Calculated properties

We ran r2SCAN+rVV10//rev-vdW-DF2 on Si$_{3}$H$_{8}$* → SiH$_{3}$SiH$_{2}$SiH$_{2}$* + H* on Si-terminated C54-TiSi$_{2}$(111) with preadsorbed CH$_{3}$CH(CH$_{3}$)O at 4.4 nm⁻² (A = 1.36 nm²) (remark: the same calculation in rev-vdW-DF2 missed its lab check on clean surfaces' barriers; the surface itself rearranges; the layer rearranges into a higher form than its reference, and a lower one may exist; the layer has a lower arrangement that the search missed; the saddle has no imaginary mode on a rigid slab; counts from the reactant's rearranged layer; the top may be too high, as its layer is in a higher form than the reactant's; the search may have missed a lower arrangement of the layer; the barrier may be too low, as DFT didn't follow the whole path) and found that its reverse activation barrier from the separately adsorbed products is 1.52 eV. When the reaction Cu(PMe3)* + PMe3(g) → Cu(PMe3)2* at a top Cu atom (originally bonded to 3 I) on (110) surface of CuI (cell area 1.52 nm²) is calculated with HSE06-D3(BJ)//r2SCAN+rVV10 (remark: not checked against measurements; includes a rearrangement of the surface), the reaction energy of the ligand's uptake is -0.99 eV. When dissociation of adsorbed C$_{2}$H$_{2}$ into 2 adsorbed CH on the Si-terminated Mo$_{3}$Si(110) surface precovered with 11.8 N per nm² (A = 1.35 nm²) is calculated with r2SCAN+rVV10//rev-vdW-DF2 (remark: not checked against measurements; the surface itself rearranges; the layer rearranges into a higher form than its reference, and a lower one may exist; the layer has a lower arrangement that the search missed; may include a further rebuilding of the surface), the reaction energy (each species adsorbed separately) is -1.29 eV. We ran DFT-r2SCAN on interstitial H in amorphous In-Hf oxide (In:Hf = 5:1) (remark: a learned potential made the glass; not checked against measurements; in r2SCAN it would probably ionise first at some sites) and found that its standard deviation over sites of the lowest single-hop barrier (charge -1, H moves among the metals) is 0.35 eV. When oxygen vacancy near the HfO$_{2}$/GaN(0001) interface (a-HfO$_{2}$/GaN(000$\bar{1}$) N-face, interface 2, 3.9 Å into the a-HfO$_{2}$, site bonded to 4 Hf, E$_{F}$ = E$_{VBM}$(GaN), O$_{2}$ molecule reference) is calculated with DFT-HSE06 (remark: one site in one model; the defect moves or rebonds away from this site; a lower structure may be missing; not checked against measurements), the formation energy (charge +2) is -0.83 eV. We ran HSE06 ΔSCF on r2SCAN geometries on an O atom (neighbours Zn at 1.93 Å (which has 3 O), Zn at 1.96 Å (4 O), Zn at 1.97 Å (4 O), Zn at 2.13 Å (5 O); 2.8 Å from the defect) at an O vacancy holding two H (charge 0; as two H on metals; the missing O was bonded to 1 In, 1 Ga and 2 Zn; nearest metals Ga at 1.8 Å, Zn at 2.1 Å, In at 2.4 Å, Zn at 2.6 Å and Ga at 3.3 Å) in amorphous indium gallium zinc oxide with an atomic ratio of In:Ga:Zn = 1:1:4 (remark: not checked against measurements; a learned potential made the glass) and found that its core-level O 1s binding-energy shift (relative to its element's mean in the defect-free film) is -0.02 eV. We ran DFT-r2SCAN on an In atom (neighbours O at 2.02, 2.05, 2.10, 2.13 and 2.59 Å; nearest metal Ga at 3.15 Å; 7.07 Å from the defect) at an O vacancy holding one H (charge 0; as H on metal; the missing O was bonded to 1 In, 1 Ga and 1 Zn; nearest metals Zn at 2.3 Å, Ga at 2.4 Å, In at 2.6 Å, Ga at 2.9 Å and Zn at 3.1 Å) in amorphous indium gallium zinc oxide with an atomic ratio of In:Ga:Zn = 1:4:1 (remark: a learned potential made the glass; this form is never the stable one in HSE06) and found that its net s spin on the atom (in its PAW sphere) is 0.002 electrons, its net p spin on the atom (in its PAW sphere) is 0.001 electrons and its net d spin on the atom (in its PAW sphere) is 0.000 electrons. When 4H-SiC(000-1), with one H on each top C atom, after adsorbing 2.0 H per nm² (0.98 nm² cell) is calculated with r2SCAN+rVV10 (remark: a rebuilt layer, which a real surface needn't reach; on the hexagonally stacked one of this polytype's two terraces), the number of broken back bonds in the cell is 1. We ran r2SCAN on HSE06 geometries on a Mg-on-Hf substitution paired with a Ta-on-Hf substitution in m-hafnium oxide (charge -2, spin 1/2, about C1 symmetry, nucleus: O with 3 Hf at 2.11 to 2.26 Å and 1 Ta at 2.21 Å, 2.21 Å from the atom with the most spin) (remark: in a test radical the isotropic part was over 25% off the all-electron value) and found that its isotropic ¹⁷O hyperfine coupling a is -3.29 MHz and its axial ¹⁷O hyperfine coupling b (A∥ = a + 2b) is -3.91 MHz. We ran DFT-HSE06 on a C vacancy with added 3 H near the interface of SiO2 on the polar faces of 4H-SiC (3.8 Å inside 4H-SiC from interface 1, SiO$_{2}$/4H-SiC on the (0001) Si face) (remark: one site in one model; this method missed its lab check) and found that its transition level above valence band of 4H-SiC (+1/0) is 1.99 eV and its transition level above valence band of 4H-SiC (0/-1) is 2.51 eV. We ran collision theory for hard spheres 5 Å across on the gas-phase ligand exchange WH3F3 + AlH3 → WH4F2 + AlH2F (remark: not checked against measurements; no saddle was found, and the real rate may be far lower; the pair may be trapped as a complex) and found that its log10 of an upper bound on the rate constant in cm³ molecule⁻¹ s⁻¹ (100 °C, high-pressure limit) is -9.4, its log10 of an upper bound on the rate constant in cm³ molecule⁻¹ s⁻¹ (200 °C, high-pressure limit) is -9.3, its log10 of an upper bound on the rate constant in cm³ molecule⁻¹ s⁻¹ (300 °C, high-pressure limit) is -9.3 and its log10 of an upper bound on the rate constant in cm³ molecule⁻¹ s⁻¹ (400 °C, high-pressure limit) is -9.2. We ran PBE0-D3(BJ)//ωB97X-D3(BJ) on the gas-phase dissociative electron attachment e⁻ + Co(CO)(NO)(NMe3) → Co(CO)(NO)⁻ + NMe3 (remark: not checked against measurements) and found that its thermochemical threshold energy at 0 K is -0.28 eV. When a gain peak (mostly the Si-H stretch of SiH3 bonded to Si; the 2nd highest in wavenumber of 3 such) in the infrared difference spectrum (after less before, reacting groups only, field normal to the surface, 20 cm-1 line width) of the step Si2H6(g) → Si2H5* + H* (at neighbouring atoms of two dimers in one row (bare Si and bare Ge)) on clean Si(001)-(2×1) surface (simulation cell of 2.4 nm²) is calculated with r2SCAN+rVV10 (remark: the product may have lower forms), the harmonic wavenumber is 2191 cm-1. We ran DFT-r2SCAN on an In atom (bonded to 6 O at 2.05 to 2.57 Å) in amorphous In-Ga oxide (In:Ga = 1:1) (defect-free, quenched sample 8) (remark: such values missed their lab check, which had only other elements; a learned potential made the glass) and found that its quadrupole coupling C_Q of ¹¹⁵In is 286 MHz and its field-gradient asymmetry η is 0.80. We ran DD-r2SCAN on interstitial H in θ-Al2O3 (C2/m) (net spin 1 μB at charge 0 and 0 μB at charge -1) (remark: one charge is never the lowest (negative U); such values missed their lab check) and found that its vertical emission energy if radiative (electron capture at charge 0) is 1.24 eV, its vertical photoionization energy (electron release from charge -1) is 6.56 eV, its vertical emission energy if radiative (hole capture at charge -1) is 2.09 eV and its vertical photoionization energy (hole release from charge 0) is 7.41 eV. When the dissociation of adsorbed HCHO into adsorbed HCO and H on CH$_{3}$-precovered Ru(0001) (5.9 CH$_{3}$ per nm²) (A = 1.02 nm²) is calculated with harmonic transition-state theory on optB88-vdW//rev-vdW-DF2 (remark: the same calculation in rev-vdW-DF2 missed its lab check on clean surfaces' barriers; any barrier to entering the layer is left out), the log10 of the reaction probability per collision from the gas (300 °C, if the layer doesn't block it) is 0.0. When the band of the bend of CH bonded to two C and Ir (mixed with the C-C stretch of CH bonded to two C and Ir; scissor of CH2 bonded to two C; the highest in wavenumber of 8 such; one mode per cell) at the reacting site after the step O-H* + Ir(EtCp)(cod) → O-Ir(cod)* + EtCpH (cod = 1,5-cyclooctadiene) on SiO$_{2}$(101) (α-cristobalite, 4.9 single silanols/nm²) (simulation cell of 1.6 nm²) is calculated with DFT-PBEsol (remark: not checked against measurements; another conformer than in r2SCAN+rVV10; the product may have lower forms), the infrared intensity (per cell, field normal to the surface) is 0.0 km/mol. We ran DFT-HSE06 on Zr on In's site next to interstitial O in bixbyite In2O3 (Ia-3) (charge 0, spin 1/2, on the In site with 6 O at a mean 2.19 Å, about C1 symmetry, nucleus: Zr with 7 O at 2.01 to 2.23 Å, part of the defect, 2.01 Å from the atom with the most spin) (remark: this charge is never the stable one) and found that its quadrupole coupling eQVzz/h of ⁹¹Zr is 41.7 MHz, its field-gradient asymmetry η is 0.63, its net spin on the atom (in its Voronoi cell) is -0.022 electrons, its net s spin on the atom (in its PAW sphere) is -0.003 electrons, its net p spin on the atom (in its PAW sphere) is -0.001 electrons and its net d spin on the atom (in its PAW sphere) is -0.017 electrons. When perovskite BaTiO$_{3}$ with 1 Ga and 1 Ta both substituting for Ti per 8 formula units (most stable ordering identified (Cm), optimized at zero stress) is calculated with HSE06 on r2SCAN+rVV10 geometries (remark: not checked against measurements), the calculated band gap is 3.5 eV. When an ordered monolayer of the carboxylic acid C12H25NO2 (R-COOH → RCOO* + H*, R = 11-aminoundecyl, H* on a surface anion) on clean GaN(10$\bar{1}$0) (molecular coverage 3.04 nm⁻², 1 per periodic cell) is calculated with BEEF-vdW on rev-vdW-DF2 geometries (remark: this kind of calculation missed its lab check; such changes were mostly too negative), the change in work function on coating (the step in the vacuum level, with no band bending) is -1.36 eV. When the third intermediate in the aqueous cleavage of the Ge-O bond of Ge(OH)F2-OSiH3 (a cluster model of SiGe's oxide) by OH⁻ (3 further explicit waters, etchant at 1 mol/L, associative path; at this point: adduct) is calculated with B3LYP-D4/C-PCM, the Ge-O distance (bond to the leaving group) is 1.846 Å. We ran PBE0-D3(BJ)/SMD//B3LYP-D4 on the aqueous SiF$_{3}$-OSi(OH)$_{3}$ + OH⁻ reaction (Si–O cleavage, SiO$_{2}$ cluster model) (associative pathway, 2 additional explicit waters, etchant concentration 1 mol/L) (remark: this method missed its lab check; in ωB97M-V/SMD it lies below a neighboring minimum, so is no barrier from that side) and found that its Gibbs energy of the second transition state relative to the separated reactants (Si-O forms, 25 °C) is -53.0 kJ/mol. We ran harmonic transition-state theory on optB88-vdW//rev-vdW-DF2 on the reaction Rh(CH2CHCCH2)(Cp)* → Rh(Cp)* + CH2CHCCH2* on Rh(211) (remark: the same calculation in rev-vdW-DF2 missed its lab check on barriers; an adsorbate's ring lies on the surface, and has nearly left its metal) and found that its log10 of the backward rate constant in s⁻¹ (300 °C, per site at unit coverages) is 11.0. When the Zr-O bond scission of ZrF$_{3}$-OSi(OH)$_{3}$ by water in aqueous solution, as a cluster model of Zr silicate (hydrolysis in pure water, 3 additional explicit water molecules) is calculated with PBE0-D3(BJ)/SMD//B3LYP-D4 (remark: this method missed its lab check; includes the metal's uptake of water; the metal may hold too few waters; forms with a further bridge, which can be much lower, were left out), the Gibbs energy of the reactant complex relative to the separated reactants (25 °C) is -65.4 kJ/mol, the Gibbs energy of the transition state relative to the separated reactants (Zr-O breaks, 25 °C) is -7.0 kJ/mol and the Gibbs energy of the product complex relative to the separated reactants (25 °C) is -39.7 kJ/mol.